Computed values

* tetragonal DyMoO4 (space group I41/amd, no. 141): HSE largest spin moment on one atom 4.928 μB
* rhombohedral Ta2VFe3 (space group R-3m, no. 166), magnetic configuration: parallel: HISS largest spin moment on one atom 2.991 μB
* tetragonal Mg4VO5 (space group I4/m, no. 87), ↑↑↓: AM05 largest spin moment on one atom 2.086 μB, energy relative to the parallel start -68.78 meV per V atom
* SrCu3Ge4O12 (space group Im-3), +2% biaxial strain in the (001) plane: MGGAC largest spin moment on one atom 0.721 μB
* orthorhombic IrAl2BiO8 (space group Cmmm, no. 65), lattice fixed to that of IrIn2BiO8: rSCAN largest spin moment on one atom 1.091 μB
* orthorhombic MnGa2SbO8 (space group Cmmm, no. 65): HSEsol largest spin moment on one atom 2.653 μB
* tetragonal VO2 (space group I41/amd, no. 141): HSE largest spin moment on one atom 1.022 μB
* orthorhombic MnPb4 (space group Fmmm, no. 69), (001)-plane biaxial strain: -2%: r²SCAN (remark: not the ground state) largest spin moment on one atom 3.923 μB, energy relative to the unstrained cell 7.508 meV/atom, mean in-plane stress, positive in tension -1.745 GPa
* Cr2Se2ClI (space group Pmm2), +3% biaxial strain in the (001) plane: MVS largest spin moment on one atom 3.304 μB
* trigonal Sn2NiF6 (space group P-3, no. 147), spins antiparallel between neighbouring (10-11) planes: HSE largest spin moment on one atom 1.793 μB
* trigonal MgMoF6 (space group P-31c, no. 163), (0001)-plane biaxial strain: +0.8%: r²SCAN largest spin moment on one atom 1.290 μB, energy relative to the unstrained cell 0.286 meV/atom, mean in-plane stress, positive in tension 0.445 GPa
* SrRuFeO6 (space group P312): HLE16 largest spin moment on one atom 2.868 μB
* orthorhombic YMoNi11 (space group Imm2, no. 44): GGA-PBE largest spin moment on one atom 0.000 μB
* trigonal CsFeO6I (space group P312, no. 149), at p = 5 GPa: PBEsol+U largest spin moment on one atom 3.505 μB
* trigonal Ca3HfTiMnO9 (space group P3m1, no. 156): HSE largest spin moment on one atom 2.869 μB
* PbFe4As10O22 (space group P-1), +1% biaxial strain in the (001) plane: HSE (remark: not the ground state) largest spin moment on one atom 4.205 μB
* orthorhombic VAu2 (space group Cmcm, no. 63): GGA-PBEsol largest spin moment on one atom 1.859 μB
* O (space group P41212): LC-ωPBE largest spin moment on one atom 0.823 μB
* trigonal CsKRhF6 (space group P3m1, no. 156): r²SCAN largest spin moment on one atom 0.749 μB
* trigonal CsInVCl6 (space group P312, no. 149), 90° spin spiral: DFT-LDA largest spin moment on one atom 2.564 μB, energy relative to the parallel start 0.004 meV per V atom
* monoclinic FeSO4 (space group C2/c, no. 15): GGA-PBEsol largest spin moment on one atom 3.587 μB [experiment: FeSO4 (CrVO4 type, Cmcm): ordered moment = 4.1 μB (for Fe)]
* orthorhombic Gd3NbO7 (space group C2221, no. 20), under +3% shear between [010] and [100]: TM largest spin moment on one atom 6.749 μB
* monoclinic NaTiSe2 (space group C2/c, no. 15): r²SCAN largest spin moment on one atom 0.902 μB
* trigonal Tl2LiMnH6 (space group P-3m1, no. 164), at p = 2 GPa: HSE largest spin moment on one atom 1.716 μB
* Mg2MnWO6 (space group P21/c), spins alternating (001) planes: GGA-PBEsol largest spin moment on one atom 4.193 μB, energy relative to the ferromagnetic start -21.63 meV per Mn atom
* trigonal CuAlF6 (space group P-3, no. 147), (0001)-plane biaxial strain: -2.4%: HSE (remark: doubtful) largest spin moment on one atom 1.232 μB
* orthorhombic HfTi2VO8 (space group C222, no. 21), +1.6% biaxial strain parallel to (100), zero out-of-plane strain: SCAN largest spin moment on one atom 0.956 μB
* CuTaVO6 (space group P1): GGA-PBEsol (remark: not the ground state) largest spin moment on one atom 0.569 μB
* cubic VS2 (space group Pa-3, no. 205), magnetic configuration: parallel: sX-LDA largest spin moment on one atom 2.679 μB
* Na2OsRuF12 (space group C2): r²SCAN largest spin moment on one atom 2.284 μB
* rhombohedral Ba2CoB2O6 (space group R-3m, no. 166), (0001)-plane biaxial strain: +1.2%: HSEsol largest spin moment on one atom 2.736 μB
* trigonal Ba3HfTiMnO9 (space group P3m1, no. 156): r²SCAN largest spin moment on one atom 2.803 μB